With MS-PBEl, we obtain for cobalt substituting for copper (next to 1 Cu and 11 Pd) in monoclinic Pd8Cu3 (C2/m) (site fraction 1/9) a density of states within about 0.4 eV of the Fermi level of 1.080 states/eV per atom, a spin polarisation near the Fermi level of -11.91 %, a net spin moment of the cell of 6.72 μB and a largest spin moment on one atom of 2.329 μB.
With DFT (PBEsol), we obtain for a neutral vacant barium site in trigonal NaBa2Ta3O9 (P-3m1) (30 atoms per supercell) a density of states within about 0.4 eV of the Fermi level of 0.164 states/eV per atom.